First-principles data

Experiment gives TeO2 (P41212) a refractive index of 2.325 (mean index). TeO2 [#135] was studied in rev-vdW-DF2, where its onset of strong absorption (10 per μm) equals 3.414 eV, its reflectance at 589 nm equals 18.57 %, its refractive index at 589 nm equals 2.515, its extinction coefficient at 589 nm equals 0.000, its refractive index at 193 nm equals 1.815 and its extinction coefficient at 193 nm equals 1.614.